SevenNet-l3i5+D3(BJ) (machine-learned potential) run on stishovite (SiO2) (P42/mnm) finished: energy difference ΔE with respect to the P41212 phase = 80.96 meV/atom